Simulation summary

Compound & Symmetry & System & Theory & Result & experiment \\
\hline
Hf4O & R-3 & - & r²SCAN & lattice constant a 5.564 Å; lattice constant c 30.55 Å & - \\
orthorhombic BaLaCuS3 & Pnma, orthorhombic & - & r²SCAN & lattice constant a 11.37 Å; lattice constant b 4.243 Å; lattice constant c 11.83 Å & - \\
monoclinic Cd2HgZn3S6 & Pm, monoclinic & - & r²SCAN & lattice constant a 6.898 Å; lattice constant b 3.968 Å; lattice constant c 9.834 Å; β of the conventional cell 90.12 ° & - \\
cubic MnRuCoSi & F-43m, cubic & - & r²SCAN & lattice constant a 5.762 Å & - \\
PtAu2Zn & P4mm & Mg substituting for Zn, 1 in 8 & r²SCAN & lattice constant a 2.888 Å; lattice constant c 7.666 Å; mean distance from the doped site to its 12 nearest neighbours 2.769 Å; change in volume per atom 0.525 % & - \\
Cs2RbOCl & Cmcm & - & r²SCAN & lattice constant a 4.295 Å; lattice constant b 14.84 Å; lattice constant c 10.60 Å & - \\
orthorhombic BaSc2HfO6 & Pmc21, orthorhombic & F-on-O substitution (site 3 of 4), 8.33% F-doped & r²SCAN & lattice constant a 8.243 Å; lattice constant b 5.415 Å; lattice constant c 5.727 Å; mean distance from the doped site to its 2 nearest neighbours 2.346 Å; change in volume per atom 1.303 % & - \\
monoclinic Mg2CdSe2Te & Cm, monoclinic & Tl-on-Cd substitution, 1-in-6 replacement & r²SCAN & lattice constant a 7.548 Å; lattice constant b 13.23 Å; lattice constant c 7.091 Å; mean distance from the doped site to its 4 nearest neighbours 2.962 Å; change in volume per atom 1.175 % & - \\
TiRu2Ni2Al3 & Amm2 & Co substituting for Ru, 12.5% Co & r²SCAN & lattice constant a 2.996 Å; lattice constant b 11.91 Å; lattice constant c 5.736 Å; mean distance from the doped site to its 14 nearest neighbours 2.701 Å; change in volume per atom -0.840 % & - \\
C11b Cr2Al & I4/mmm & Ir substituting for Cr, 1 in 18 & r²SCAN & lattice constant a 2.922 Å; lattice constant c 8.724 Å; mean distance from the doped site to its 4 nearest neighbours 2.507 Å; change in volume per atom 0.557 % & - \\
tetragonal Zr2Si & I4/mcm, tetragonal & Sn-on-Si substitution, 1-in-8 replacement & r²SCAN & lattice constant a 6.672 Å; lattice constant c 5.350 Å; mean distance from the doped site to its 10 nearest neighbours 2.886 Å; change in volume per atom 2.304 % & - \\
orthorhombic Ga2Al5N7 & Imm2, orthorhombic & As-on-N substitution (site 1 of 4), 7.14% As-doped & r²SCAN & lattice constant a 3.186 Å; lattice constant b 22.34 Å; lattice constant c 4.458 Å; mean distance from the doped site to its 4 nearest neighbours 2.261 Å; change in volume per atom 5.991 % & - \\
tetragonal ordered Ga0.125Al0.875P & P-42m, tetragonal & - & r²SCAN & lattice constant a 5.478 Å; lattice constant c 10.94 Å & - \\
cubic TmFe4Cu3O12 & Im-3, cubic & Ni-on-Cu substitution, 1-in-6 replacement & PBEsol & lattice constant a 7.070 Å; mean distance from the doped site to its 4 nearest neighbours 1.843 Å; change in volume per atom -0.325 % & - \\
UPdIn & P-62m & - & PBEsol & lattice constant a 7.163 Å; lattice constant c 4.223 Å & a = 7.414 Å (Fe2P type) \\
rhombohedral MnO & R-3m, rhombohedral & Fe-on-Mn substitution, -3.6% (0001) epitaxial strain, dopant fraction 1/14 & PBEsol & lattice constant a 3.033 Å; lattice constant c 7.570 Å; mean distance from the doped site to its 6 nearest neighbours 2.137 Å; change in volume per atom -0.366 % & - \\